First-principles data

BiCr<sub>2</sub>Si (No. 187)
functional: r²SCAN+rVV10
E<sub>form</sub>: 0.2 eV/atom

Lu2Fe3Si4 (Cmcm)
functional: r²SCAN
remark: the magnetic order is undecided
maximum local magnetic moment: 2.57 μ_B
μ<sub>0M</sub>: 0.00 T
spin polarization ratio at the Fermi energy (absolute value): 0.00 %
lowest energy among non-FM spin configurations, referenced to FM: -2 meV per magnetic atom

ScZn2Ga (Cm)
functional: r²SCAN
magnetization M: 0.0 μ_B/atom

CoFe3In4O12 (P21/m)
functional: r²SCAN+U
maximum local magnetic moment: 3.87 μ_B
μ<sub>0M</sub>: 0.00 T
lowest energy among non-FM spin configurations, referenced to FM: -217 meV per magnetic atom

CoO<sub>6</sub>PSb (No. 2)
functional: r²SCAN+U+rVV10
magnetization M: 0.0 μ_B/atom

scandium rhodium arsenide ScRh<sub>2</sub>As<sub>2</sub> (No. 139)
functional: r²SCAN
E<sub>hull</sub> (compound itself excluded from the hull): 236 meV/atom

chromium niobium ruthenium selenide CrNbRuSe<sub>6</sub> (No. 8)
functional: r²SCAN+rVV10
volume: 21 Å³/atom

Y2MoN3 (P21/m)
functional: r²SCAN
magnetization M: 0.0 μ_B/atom

Ba3Mn2As2Te2 (I4/mmm)
functional: r²SCAN+rVV10
shear modulus: 24 GPa
elastic modulus (E): 60 GPa

yttrium platinum silicide Y<sub>2</sub>Pt<sub>3</sub>Si (No. 7)
functional: PET-MAD, harmonic, on a structure that the potential relaxed and DFT didn't
frequency of the softest zone-centre optic mode with a machine-learning interatomic potential (negative when imaginary): 51 cm^-1
ML-potential frequency of the top Gamma-point phonon excluding the LO shift: 379 cm^-1
minimum phonon frequency over cell-doubling q-points with a machine-learned interatomic potential (negative values denote imaginary frequencies): 42 cm^-1
imaginary soft-mode frequency from an ML potential (most negative value, 0 if none): 0 cm^-1
maximum phonon frequency (machine-learning potential): 380 cm^-1
average phonon frequency from a machine-learning interatomic potential: 148 cm^-1

calcium zirconium borate (No. 148)
functional: HSE
calculated band gap E<sub>g</sub>: 6.3 eV

FePt3 (I4/mmm)
functional: r²SCAN
mass per unit volume: 18.09 g/cm^3
E<sub>hull</sub> (compound itself excluded from the hull): 49 meV/atom
E<sub>coh</sub> per atom: 5.68 eV/atom
total DOS at the Fermi energy: 0.78 per eV per atom
lab value: FePt3 (isoferroplatinum, Pm-3m): density 18.42 g/cm³ (calculated from X-ray cell)

MgZrAs2Se6 (Pc)
functional: r²SCAN+rVV10
calculated band gap E<sub>g</sub>: 1.4 eV

copper hafnium oxide Cu<sub>2</sub>Hf<sub>2</sub>O<sub>5</sub> (No. 14)
functional: r²SCAN
volume: 13 Å³/atom

βII-trilithium vanadate
functional: r²SCAN
mass per unit volume: 2.67 g/cm^3
E<sub>hull</sub> (compound itself excluded from the hull): -154 meV/atom

gallium molybdenum oxide GaMo<sub>3</sub>O<sub>6</sub> (No. 148)
functional: r²SCAN
E<sub>form</sub>: -1.9 eV/atom

rhodium niobium oxide RhNb<sub>2</sub>O<sub>7</sub> (No. 14)
functional: r²SCAN+rVV10
volume: 11 Å³/atom

lanthanum yttrium hafnium selenide LaYHfSe<sub>5</sub> (No. 14)
functional: r²SCAN+rVV10
mass per unit volume: 6.98 g/cm^3
E<sub>hull</sub> (compound itself excluded from the hull): 16 meV/atom
E<sub>coh</sub> per atom: 5.60 eV/atom

hafnium boride Hf<sub>3</sub>B (No. 193)
functional: r²SCAN
mass per unit volume: 12.08 g/cm^3
E<sub>hull</sub> (compound itself excluded from the hull): 166 meV/atom
E<sub>coh</sub> per atom: 6.55 eV/atom
total DOS at the Fermi energy: 0.55 per eV per atom

copper cobalt iron oxide CuCo<sub>2</sub>FeO<sub>5</sub> (No. 8)
functional: r²SCAN+U
maximum local magnetic moment: 3.84 μ_B
μ<sub>0M</sub>: 0.00 T
lowest energy among non-FM spin configurations, referenced to FM: -26 meV per magnetic atom

barium lanthanum gallium arsenide BaLa<sub>2</sub>Ga<sub>2</sub>As<sub>4</sub> (No. 2)
functional: r²SCAN
E<sub>form</sub>: -1.2 eV/atom

Ca2SiO4 (Pbcm)
functional: HSE
calculated band gap E<sub>g</sub>: 6.1 eV

ordered Hf<sub>0.5</sub>Ti<sub>0.5</sub>Pd<sub>3</sub> (No. 225)
functional: r²SCAN
E<sub>form</sub>: -0.8 eV/atom

B2 TiCo (Pm-3m)
functional: r²SCAN
magnetization M: 0.4 μ_B/atom

strontium rhenium oxide Sr<sub>2</sub>ReO<sub>4</sub> (No. 139)
functional: HSE
volume: 14 Å³/atom

CuMgGe3N5 (Cmcm)
functional: r²SCAN
E<sub>form</sub>: -0.1 eV/atom

MnFeSe2I (I-42d)
functional: r²SCAN+rVV10
calculated band gap E<sub>g</sub>: 0.8 eV

manganese rhodium copper nitride Mn<sub>4</sub>Rh<sub>2</sub>Cu<sub>2</sub>N (No. 139), (114) facet
functional: r²SCAN
E<sub>surf</sub>: 1.8 J m⁻²

KNaBa2Sr5Si16 (P1), no spin
functional: r²SCAN
E<sub>form</sub>: -0.3 eV/atom

Sc-Mn-Co compound Sc<sub>2</sub>MnCo<sub>3</sub> (No. 194)
functional: r²SCAN+rVV10
mass per unit volume: 6.26 g/cm^3
E<sub>hull</sub> (compound itself excluded from the hull): 29 meV/atom
E<sub>coh</sub> per atom: 4.73 eV/atom
total DOS at the Fermi energy: 0.65 per eV per atom

Ti6W7S26 (Cm), no spin
functional: r²SCAN+rVV10
E<sub>form</sub>: -1.1 eV/atom

lithium manganese tin oxide Li<sub>8</sub>Mn<sub>3</sub>Sn<sub>4</sub>O<sub>15</sub> (No. 8)
functional: r²SCAN+U
E<sub>form</sub>: -2.1 eV/atom